DFT results

DFT (PBE) gives K₂CdSiSe₄ (space group I4̄) a lattice parameter a of 7.540 Å and a lattice parameter c of 8.773 Å. DFT (PBE) predicts that GaAl₂BP₄ (space group Pm) has a lattice parameter a of 7.482 Å, a b-axis length of 3.707 Å and a lattice parameter c of 10.60 Å. DFT (PBE) gives a copper atom occupying a nickel lattice site (12-fold site) in Ti₃Ni₄ intermetallic (space group R3̄) (1 in 16) a lattice parameter a of 11.28 Å, a lattice parameter c of 5.059 Å, an average nearest-neighbor distance at the 12-coordinate dopant site of 2.686 Å and a relative change in mean atomic volume of 0.496 %. PBE+D3(BJ) predicts that tungsten vanadium sulfide (W₃VS₈) (space group Pmm2) has a lattice parameter a of 3.152 Å, a b-axis length of 11.93 Å and a lattice parameter c of 5.464 Å.